Crystal & Case & Method & Remark & Result \\
\hline
SiBr3CH3 adsorbed on Si-terminated tetragonal WSi2(112) & - & r²SCAN+rVV10//rev-vdW-DF2 & the same calculation in rev-vdW-DF2 missed its lab check on binding energies & free energy of adsorption with harmonic vibrational contributions at 200 °C and 10 Pa 0.75 eV; free energy of adsorption with harmonic vibrational contributions at 300 °C and 10 Pa 1.01 eV; free energy of adsorption with harmonic vibrational contributions at 400 °C and 10 Pa 1.26 eV \\
amorphous oxide with a metal composition of In:Ga:Zn = 3:1:2 & Zn atom (bonded to 4 O; 3.44 Å from the defect) at interstitial H (charge +1; as a hydroxyl; nearest metals In at 2.6 Å, In at 2.6 Å, In at 2.7 Å, In at 3.1 Å and In at 3.3 Å) & HSE06 on r²SCAN geometries & such values missed their lab check; a learned potential made the glass & ⁶⁷Zn quadrupole coupling constant (C_Q) 18.5 MHz \\
Si0.5Ge0.5(100)-(2×1), with one F on each dimer atom & etch step F2(g) → 2 F (together on a further Si), with the surface's Ge-Si and Si-F parted (the first reaction of F2 near the Ge-Si back bond of (*Si)GeF3; once the site has reacted with 2 F2), at a site where one Si atom starts bonded to Si at 2.35, Si at 2.37, Si at 2.37, Ge at 2.38 Å, 1.22 nm² cell & ωB97M-V//r²SCAN+rVV10 & not checked against measurements; one random arrangement of the alloy & adsorption energy E_ads prior to reaction, with negative values for exothermic adsorption -0.13 eV; ΔE_rxn (separated reactants → product) -7.00 eV \\
gaseous TiF2(NH3) & name: amminedifluorotitanium & CCSD(T)//ωB97X-D3(BJ) & not checked against measurements & vertical IE 6.68 eV; adiabatic ionization energy (AIE) 6.41 eV; vertical EA 0.29 eV; electron affinity (adiabatic) 0.37 eV; anion VDE 0.38 eV \\
bare Ru(0001) & band of the skeletal bend at N bonded to two C and two Ru (mixed with the antisymmetric Ru-N stretch of N bonded to two C and two Ru; skeletal bend at Ru bonded to N and 9 Ru; the 2nd highest in wavenumber of 3 such; one mode per cell) at the reacting site before the step NMe2* + H* → HNMe2 (earlier: HNMe2 dissociates at a bond to H), 1.0 nm² cell & rev-vdW-DF2 & not checked against measurements & IR intensity per cell with the field normal to the surface 0.0 km/mol \\
α-In2Se3/α-In2Se3 bilayer (top layer fourfold side down, bottom layer fourfold side up) undergoing interlayer translation from AcBbA BcCaB to AcBbA CaAbC & strain: -1% biaxial, stacking order: bottom → top, anions: uppercase & r²SCAN+rVV10 & not checked against measurements; a layer's own planes slip at some shifts, so it may keep its form only by symmetry & in-plane lattice constant held at that of the equally strained single layer 3.987 Å; change in the electrostatic potential step (top vacuum minus bottom vacuum) 7.2 mV; 2D ferroelectric polarization (half the magnitude of the out-of-plane dipole change per area on switching) 0.032 pC/m; interlayer binding energy 15.17 meV Å⁻²; peak interlayer shear stress τ_max 297 MPa \\
nitrogen substituting for oxygen in amorphous indium zinc oxide with In:Zn = 1:3 & at an O site with original bond lengths of 1.97, 1.99 and 2.06 Å (Zn–O) and 2.22 Å (In–O) & HSE06 & a learned potential made the glass; not checked against measurements, and a related check on crystals missed; one site in one model & energy of reaction of ½N2 with the oxygen vacancy of charge 0 to give a filled site of charge -1 (Fermi level at the bottom of the conduction band, negative if energetically favourable) 0.04 eV; energy of reaction of ½N2 with the oxygen vacancy of charge +2 to give a filled site of charge -1 (Fermi level at the bottom of the conduction band, negative if energetically favourable) 0.51 eV \\
the reaction Ti(NH)Br3* → TiNBr3* + H* on N/Ti-terminated TiN(100) & - & optB88-vdW//rev-vdW-DF2 & the same calculation in rev-vdW-DF2 missed its lab check & activation energy from the adsorbed reactant 1.61 eV \\
low-cristobalite SiO2 (101) facet terminated by single silanols at 4.9/nm² & C atom (in C7H13HfN2; bonded to 3 H and N; one of 2 alike) of the adsorbed product of the step O-Hf(C5H5)(NMe2)2* + NH3 → O-Hf(C5H5)(NH2)(NMe2)* + HNMe2 (earlier: HfCp(NMe2)3 binds at O-H and loses NMe2 as HNMe2), at a coverage of 0.61/nm² & r²SCAN on r²SCAN+rVV10 geometries & the product may have lower forms & ground-state Bader charge of C 0.42 e; Bader charge on C in the core-hole state, including the charge of the hole -0.75 e; number of electrons gained by the adsorbate on core-hole formation from Bader analysis, which overestimates the charge transfer 0.10 \\
a-Si3N4 with 4.3 NH2/nm² and 4.3 NH/nm² & MoF6 adsorbed on a full inhibitor layer of acetic acid (bound by AcOH + NH2* → C2H3O2* + NH3; 4.3 per nm²), A = 1.16 nm² per cell & transition-state theory on r²SCAN+rVV10 & not checked against measurements; one patch of a glass that a learned potential made; the slab has a lower form; with estimated vibrations & activation energy for molecular desorption from the Arrhenius equation at 400 °C 0.45 eV; log10 of the frequency factor for molecular desorption in s⁻¹ at 400 °C 15.3; 250 °C rate constant for desorption as the intact molecule, as log10(k/s⁻¹) 11.0; 400 °C rate constant for desorption as the intact molecule, as log10(k/s⁻¹) 12.0; 550 °C rate constant for desorption as the intact molecule, as log10(k/s⁻¹) 12.6 \\
reactant complex of the gas-phase ligand exchange Pt(CH3)2(cod) + AlH3 → PtH(CH3)(cod) + AlH2(CH3) & singlet; cod: 1,5-cyclooctadiene & ωB97M-V//ωB97X-D3(BJ) & not checked against measurements & H(298 K) − ΣH(free reactants, 298 K) -70.4 kJ mol⁻¹ \\
gas-phase dissociative ionization e⁻ + SiPh(OMe)2 → SiPh(OMe) + OCH3⁺ (rearranged) + 2 e⁻ & - & ωB97M-V//ωB97X-D3(BJ) & not checked against measurements & thermochemical threshold at 0 K 10.22 eV \\
fluorite calcium fluoride & H_i-O_F pair, most favourable atomic arrangement for each defect charge & r²SCAN & not checked against measurements & lowest principal elastic dipole moment at charge 0 (positive sign: defect expands the lattice) 0.7 eV; intermediate principal elastic dipole component, charge 0 (sign convention: positive = expansive) 3.1 eV; P1 in the 0 charge state (elastic dipole principal values ordered P1 ≥ P2 ≥ P3, positive for dilatation of the crystal) 3.1 eV \\
WZ GaN(0001) between Zr-terminated ZrB2(0001) plates with no voltage across them & 8 cation layers thick, AlB2-type ZrB2 strained to match the film, single domain with abrupt interfaces, layers numbered along the polarization direction & r²SCAN+rVV10 & not checked against measurements & layer-resolved out-of-plane cation–anion polar shift (cation layer 7) 0.68 Å; layer-resolved out-of-plane cation–anion polar shift (cation layer 8) -0.99 Å \\
B4-type AlN with 8.33% of its cation sites occupied by Y, columnar dopant ordering along the c axis & stress: 0, cell: Al44Y4N48, polarization switching: homogeneous, path: via layered hexagonal & r²SCAN+rVV10 & this method missed its lab check; real films switch at far lower fields & intrinsic Ec from the steepest slope of the path (forward) 34.2 MV/cm; ideal coercive field from the steepest point of the switching energy profile, backward 34.1 MV/cm \\
initially unmodified, bare monoclinic ZrO2(-111) in which 5.3 O per square nanometre have each given way to 2 F & reaction O(surface) + F2(g) → 2 F(surface) + 1/2 O2(g), surface area of 1.33 nm² per cell & HSE06//r²SCAN+rVV10 & not checked against measurements & ΔEr averaged over coverage from 0 to this value -4.99 eV \\